{"formula": "CsUO3Br", "sg": "P21/m", "case": "+2% uniaxial strain along [010]", "xc": "HSE06", "calculated smallest direct gap [eV]": 3.544}
{"formula": "Be2SSe", "sg": "I-42d, #122", "case": "-1% (100) biaxial strain", "xc": "HSE06", "calculated smallest direct gap [eV]": 3.586, "hole mass (harmonic mean over directions) [m_e]": 0.465, "energy relative to the unstrained cell [meV/atom]": 1.711, "mean in-plane stress, positive in tension [GPa]": -1.713}